Computed values

| crystal | space group | system | theory | remark | result |
|---|---|---|---|---|---|
| intermetallic CaPdNi2 | R-3m, No. 166 | neutral v_Ca defect (6-fold site), 36 atoms per supercell | HSE12 | - | DOS near EF (about ±0.4 eV) 0.255 states/eV per atom; near-EF spin polarization -18.92 %; net magnetic moment of the simulation cell (spin only) 15.11 Bohr magnetons; largest single-site spin moment (m_max) 0.978 Bohr magnetons |
| intermetallic Co3Pt5 | P4/mmm, No. 123 | - | r2SCAN | - | DOS near EF (about ±0.2 eV) 0.745 states/eV per atom; near-EF spin polarization -56.64 %; largest single-site spin moment (m_max) 2.190 Bohr magnetons |
| chalcopyrite zinc tin arsenide | I-42d, No. 122 | Si_Zn defect, sublattice concentration 1/10 | PBEsol | doubtful | energy of substitution 1.30 eV |
| plutonium | Fddd, No. 70 | (010) surface plane, film 9.7 angstroms in thickness | v2-sregTM | - | DOS near EF (about ±0.2 eV) 2.675 states/eV per atom |